First-principles data

We ran r²SCAN on Sr15Ca (space group P4/mmm, no. 123) and found that its mean Bader charge (Sr) is 0.09 e and its mean Bader charge (Ca) is -1.29 e. We ran r²SCAN on TiNi3Pt4 (space group I4/mmm, no. 139) and found that its mean Bader charge (Ti) is 1.66 e, its mean Bader charge (Ni) is 0.30 e and its mean Bader charge (Pt) is -0.64 e. When C15H8OCl4 (space group P1, no. 1) is calculated with r2SCAN+rVV10, the mean Bader charge (C) is 0.09 e, the mean Bader charge (H) is 0.08 e, the mean Bader charge (O) is -1.18 e and the mean Bader charge (Cl) is -0.21 e. We ran r²SCAN on Mo2Ni5Ir2 (space group P-1, no. 2) and found that its mean Bader charge (Mo) is 0.86 e, its mean Bader charge (Ni) is -0.07 e and its mean Bader charge (Ir) is -0.69 e. We ran r²SCAN on K2GePoO6 (space group R3, no. 146) and found that its mean Bader charge (K) is 0.86 e, its mean Bader charge (Ge) is 2.49 e, its mean Bader charge (Po) is 2.94 e and its mean Bader charge (O) is -1.19 e. When Sr3In8Sn3 (space group Immm) is calculated with r²SCAN, the mean Bader charge (Sr) is 1.38 e, the mean Bader charge (In) is -0.36 e and the mean Bader charge (Sn) is -0.41 e. We ran r²SCAN on Na2Pd(NO3)4 (space group P2_1/c, no. 14) and found that its mean Bader charge (Na) is 0.92 e, its mean Bader charge (Pd) is 1.04 e, its mean Bader charge (N) is 0.90 e and its mean Bader charge (O) is -0.54 e. We ran r²SCAN on Ti4GeN2S (space group P-6m2, no. 187) and found that its mean Bader charge (Ti) is 1.56 e, its mean Bader charge (Ge) is -1.09 e, its mean Bader charge (N) is -1.91 e and its mean Bader charge (S) is -1.33 e. We ran r²SCAN on Nb6RuPt (space group Pm-3, no. 200) and found that its mean Bader charge (Nb) is 0.66 e, its mean Bader charge (Ru) is -1.79 e and its mean Bader charge (Pt) is -2.15 e. We ran r2SCAN+U on GaVF4 (space group C2/c, no. 15) and found that its mean Bader charge (Ga) is 0.92 e, its mean Bader charge (V) is 2.13 e and its mean Bader charge (F) is -0.76 e. We ran r2SCAN+rVV10 on Zn4MnSe5 (space group I-4, no. 82) and found that its mean Bader charge (Zn) is 0.83 e, its mean Bader charge (Mn) is 1.13 e and its mean Bader charge (Se) is -0.89 e. We ran r2SCAN+rVV10 on CsLi2YI6 (space group P1, no. 1) and found that its mean Bader charge (Cs) is 0.84 e, its mean Bader charge (Li) is 0.90 e, its mean Bader charge (Y) is 1.99 e and its mean Bader charge (I) is -0.77 e. We ran r2SCAN+rVV10 on C9H7BrO2 (space group P1, no. 1) and found that its mean Bader charge (C) is 0.20 e, its mean Bader charge (H) is 0.09 e, its mean Bader charge (O) is -1.20 e and its mean Bader charge (Br) is -0.07 e. When PdRh3Se8 (space group C2/m, no. 12) is calculated with r2SCAN+rVV10, the mean Bader charge (Pd) is 0.27 e, the mean Bader charge (Rh) is 0.31 e and the mean Bader charge (Se) is -0.15 e. When CaY2HfAs4 (space group P2/m, no. 10) is calculated with r²SCAN, the mean Bader charge (Ca) is 1.39 e, the mean Bader charge (Y) is 1.81 e, the mean Bader charge (Hf) is 1.89 e and the mean Bader charge (As) is -1.73 e. We ran r²SCAN on MgRhAu2 (space group I4/mmm, no. 139) and found that its mean Bader charge (Mg) is 1.64 e, its mean Bader charge (Rh) is -0.32 e and its mean Bader charge (Au) is -0.66 e. We ran r²SCAN on Ba3LuRuIrO9 (space group P63mc) and found that its mean Bader charge (Ba) is 1.61 e, its mean Bader charge (Lu) is 2.17 e, its mean Bader charge (Ru) is 1.97 e, its mean Bader charge (Ir) is 1.74 e and its mean Bader charge (O) is -1.19 e. We ran r2SCAN+rVV10 on FrNaCdS2 (space group I-4m2, no. 119) and found that its mean Bader charge (Fr) is 0.82 e, its mean Bader charge (Na) is 0.82 e, its mean Bader charge (Cd) is 0.77 e and its mean Bader charge (S) is -1.20 e. When Ac6UO12 (space group R-3, no. 148) is calculated with r²SCAN, the mean Bader charge (Ac) is 2.26 e, the mean Bader charge (U) is 2.94 e and the mean Bader charge (O) is -1.37 e. When La4PtPSe2 (space group P2/m) is calculated with r2SCAN+rVV10, the mean Bader charge (La) is 1.62 e, the mean Bader charge (Pt) is -1.81 e, the mean Bader charge (P) is -1.83 e and the mean Bader charge (Se) is -1.41 e. When Fe4Ni15Rh (space group P4/mmm, no. 123) is calculated with r²SCAN, the mean Bader charge (Fe) is 0.52 e, the mean Bader charge (Ni) is -0.12 e and the mean Bader charge (Rh) is -0.32 e. When Ni2PdO4 (space group Cmmm, no. 65) is calculated with r2SCAN+U, the mean Bader charge (Ni) is 1.33 e, the mean Bader charge (Pd) is 1.44 e and the mean Bader charge (O) is -1.03 e. When Y3MgSc3Se8 (space group R-3m) is calculated with r²SCAN, the mean Bader charge (Y) is 1.80 e, the mean Bader charge (Mg) is 1.69 e, the mean Bader charge (Sc) is 1.65 e and the mean Bader charge (Se) is -1.50 e. We ran r²SCAN on Ag8SiS6 (space group Pna21) and found that its mean Bader charge (Ag) is 0.40 e, its mean Bader charge (Si) is 2.67 e and its mean Bader charge (S) is -0.98 e. We ran r2SCAN+rVV10 on Y4Te3Se2S2 (space group C2/m, no. 12) and found that its mean Bader charge (Y) is 1.95 e, its mean Bader charge (Te) is -0.85 e, its mean Bader charge (Se) is -1.29 e and its mean Bader charge (S) is -1.35 e. When CaYCuS3 (space group P2_1/m, no. 11) is calculated with r²SCAN, the mean Bader charge (Ca) is 1.55 e, the mean Bader charge (Y) is 2.00 e, the mean Bader charge (Cu) is 0.38 e and the mean Bader charge (S) is -1.31 e. We ran r2SCAN+rVV10 on Tl2Sn3Te4 (space group C2/m, no. 12) and found that its mean Bader charge (Tl) is 0.38 e, its mean Bader charge (Sn) is 0.67 e and its mean Bader charge (Te) is -0.69 e. We ran r²SCAN on Y3AuAl3Ge2 (space group P-62m, no. 189) and found that its mean Bader charge (Y) is 1.57 e, its mean Bader charge (Au) is -3.12 e, its mean Bader charge (Al) is 0.91 e and its mean Bader charge (Ge) is -2.16 e. When TlAcSnCl6 (space group P42nm) is calculated with r2SCAN+rVV10, the mean Bader charge (Tl) is 0.77 e, the mean Bader charge (Ac) is 2.27 e, the mean Bader charge (Sn) is 1.39 e and the mean Bader charge (Cl) is -0.74 e. We ran r²SCAN on DyNbO4 (space group C2/c, no. 15) and found that its mean Bader charge (Dy) is 2.27 e, its mean Bader charge (Nb) is 2.80 e and its mean Bader charge (O) is -1.27 e. When LaRu2PdGa4 (space group R-3m) is calculated with r²SCAN, the mean Bader charge (La) is 1.47 e, the mean Bader charge (Ru) is -0.79 e, the mean Bader charge (Pd) is -0.53 e and the mean Bader charge (Ga) is 0.16 e. When Mg4Ni2In3 (space group C2/m, no. 12) is calculated with r²SCAN, the mean Bader charge (Mg) is 1.49 e, the mean Bader charge (Ni) is -1.57 e and the mean Bader charge (In) is -0.93 e.